compound  symmetry  case  method  surface energy [J/m2]
trigonal ordered Ga<sub>0.25</sub>Al<sub>0.75</sub>As(11-20) surface  P-3m1  3.7 Å film  PET-OMAD-S (machine-learned potential)  0.27